[DFT-r2SCAN] Co3Ga3Ge (R-3m), neutral Co-on-Ge antisite, 28-atom cell: electronic density of states near the Fermi level (within about 0.4 eV) = 0.438 states/eV per atom, spin polarization around the Fermi energy = 3.65 %, total magnetic moment per cell = 8.661 Bohr magnetons, max. atomic spin moment m_s = 1.978 Bohr magnetons
[HSE06+D3(BJ)] antimony sulfobromide (Pnma): calculated maximum gap around the Fermi energy = 2.402 eV, calculated energy of the lowest unoccupied state relative to the highest occupied state = 2.402 eV; vs measured: optical gap 2.22 eV (optical absorption)
[DFT-HSE06] MgCd5ZnTe7 (R3m), Cl substituting for Te (site 5 of 7), 1 in 21 (remark: doubtful): calculated maximum gap around the Fermi energy = 0.968 eV
[DFT-HSE06] Ga3Sc5 (C2/m), Lu on the Sc site (LuSc) (site 3 of 4), 1 out of 20: electronic density of states near the Fermi level (within about 0.4 eV) = 0.542 states/eV per atom
[MGGAC] Sn4AuRb3(100) slab (Pmmn), t_film = 10.6 Å: VBM depth below vacuum = 3.14 eV
[optB88-vdW] Zn3Rh2IrZr3(10-10) slab (P-62m), t_film = 18.8 Å: calculated energy band gap = 0.00 eV
[DFT-PBEsol] ordered Be2Hf0.25Zr0.75 (Fmmm): electronic density of states near the Fermi level (within about 0.4 eV) = 0.676 states/eV per atom, G_VRH = 98.84 GPa, Young's modulus (Voigt–Reuss–Hill average) = 235.0 GPa, maximum zone-centre phonon frequency ω_max of the modelled cell = 608.3 1/cm, enthalpy of mixing ΔH_mix from the P6/mmm end members Be2Hf and Be2Zr = 0.418 meV per atom, VRH Poisson's ratio = 0.189
[rVV10] TiGeTe4 (Cmc2_1), 2D sheet, 2 monolayers: energy of cleavage = 0.48 J m-2
[DFT-HSE06] silver chloride(110) slab (P4_2/mnm), t_film = 22.5 Å (remark: doubtful: the cells may differ in a second way, such as a distortion that only some of them made, so their differences needn't come from the stated change): E_vac − E_CBM = 4.47 eV; vs measured: AgCl (Fm-3m): electron affinity 3 eV
[LAK] Nb2SrBa3O9 (P-3m1), As on the O site (AsO) (6-fold site), 1 out of 18 (remark: doubtful): total magnetic moment per cell = 0.374 Bohr magnetons, max. atomic spin moment m_s = 0.133 Bohr magnetons
[DFT-HSE06] HfSiO4 (I41/amd), Ge substituting for Si, 1 in 8: calculated maximum gap around the Fermi energy = 7.170 eV, calculated energy of the lowest unoccupied state relative to the highest occupied state = 7.170 eV; vs measured: undoped HfSiO4 (amorphous): band gap 6.0 eV
[DFT-r2SCAN] Al3CuRu2, slab model of the (010) surface, slab thickness ca. 12 Å, Miller indices {110} in the underlying cubic lattice, W substitution at the outermost Ru positions: work function φ = 4.63 eV
[r²SCAN+D3(BJ)-ATM] PdRhTi4 (P4/mmm): average volume per atom = 15.4 A^3/atom
[r²SCAN+rVV10] triiron aluminide (Fm-3m): electronic density of states near the Fermi level (within about 0.4 eV) = 0.760 states/eV per atom, spin polarization around the Fermi energy = -54.87 %, max. atomic spin moment m_s = 2.648 Bohr magnetons; vs measured: ordered moment 1.46 μB (D03, for Fe, Fe1 site)
[DFT-PBEsol] SnGaMg4 (P4/mmm): ΔH_f = -0.14 eV per atom
[DFT-r2SCAN] Al3V4 (I4/mmm): average volume per atom = 14.2 A^3/atom
[DFT-PBEsol] Mg3PdAl3Ge2 (P-62m): C33 = 128.1 GPa, C44 = 41.64 GPa, VRH Poisson's ratio = 0.277, longitudinal wave speed c_L in a polycrystal = 5.670 km s⁻¹, transverse acoustic velocity v_T in polycrystalline form = 3.148 km s⁻¹, θ_D from elastic constants = 402.2 K
[DFT (LDA)] Si5CGe4 (P1), Sb on the Ge site (SbGe) (site 4 of 4), 1 out of 12 (remark: doubtful: it includes the strain energy of another functional's geometry): energy of substitution = 0.95 eV
[PBEsol0] Ga2In5Sb7 (I-4m2), Bi on the Sb site (BiSb) (site 3 of 4), 1 out of 14: calculated maximum gap around the Fermi energy = 0.842 eV, calculated energy of the lowest unoccupied state relative to the highest occupied state = 0.842 eV
[PET-OMAD-S (machine-learned potential)] Al4In6P7NAs2 (Pm): maximum zone-centre phonon frequency ω_max of the modelled cell = 507.5 1/cm
[DFT-PBEsol] NbTa2SbO10 (Pm): K_0 = 25 GPa
[DFT-r2SCAN] Fe4ThP12 (Im-3), neutral P on the Fe site (PFe), 34-site supercell: mean outward displacement of first-shell atoms from the defect site = 0.154 angstrom, largest atomic shift in the host crystal = 0.159 angstrom
[DFT-PBEsol] Tl4CsI5 (Immm): G_VRH = 5.91 GPa, Young's modulus (Voigt–Reuss–Hill average) = 15.78 GPa, VRH Poisson's ratio = 0.335, longitudinal wave speed c_L in a polycrystal = 1.983 km s⁻¹, transverse acoustic velocity v_T in polycrystalline form = 0.987 km s⁻¹
[DFT (LDA)] CuAsSe (Pnma), Si on the As site (SiAs), 1 out of 8: electronic density of states near the Fermi level (within about 0.4 eV) = 0.202 states/eV per atom
[HSE12s] Ta3Nb2Te4 (Cm): average volume per atom = 21.3 A^3/atom
[DFT-PBEsol] Hf6ZrCN6 (R3m), neutral Hf vacancy (site 3 of 6), 42-atom cell, from the pure elements: E_form = 2.81 eV
[DFT-HSE06] CuIr8(110) slab (I4/mmm), t_film = 5.7 Å: work function φ = 5.47 eV
[DFT-HSE06] MgPb2S2Se (P-3m1), (11-20) surface, 8.1 Å film: E_vac − E_CBM = 2.97 eV
[DFT-HSE06] Ag8Ge (C2/m): calculated energy band gap = 0.00 eV
[DFT-r2SCAN] GaNi3Ca2Si4 (C222), Ag on the Ni site (AgNi) (4-fold site), 1 out of 9: energy of substitution = 0.64 eV
[MACE-MPA-0 (machine-learned potential)] ordered YIn0.25Ga0.75Al2 (I4/mmm): ΔH_f = -0.43 eV per atom
[PET-OMat-S (machine-learned potential)] MnTaB4 (P6/mmm), neutral B on the Mn site (BMn), 48-atom simulation cell, with respect to the elemental phases: E_form = 3.58 eV